DFT results

We ran HSE06 on r2SCAN geometries on an O atom (neighbours Zn at 1.92 Å (which has 4 O), Ga at 1.95 Å (4 O), In at 2.19 Å (5 O), In at 2.46 Å (6 O); 2.85 Å from the defect) at an O vacancy (charge 0; the missing O was bonded to 1 In and 2 Ga; nearest metals Ga at 1.6 Å, In at 1.7 Å, Ga at 2.2 Å, Zn at 2.9 Å and In at 3.1 Å) in amorphous In-Ga-Zn oxide (In:Ga:Zn = 2:3:1) (remark: such values missed their lab check; a learned potential made the glass) and found that its oxygen-17 quadrupolar coupling C_Q is -3.05 MHz and its quadrupole asymmetry parameter η is 0.46.